DFT results

Ba2Pd6AuB (R-3m), neutral Pd_Au defect, 40-atom host supercell by mBEEF => density of states N(E) averaged over approximately E_F ± 0.4 eV 0.280 states/eV per atom
Sc6As3SeS2 (C2/m), neutral Sc_As defect (site 2 of 2), 36-atom host supercell by DFT-r2SCAN => density of states N(E) averaged over approximately E_F ± 0.4 eV 0.500 states/eV per atom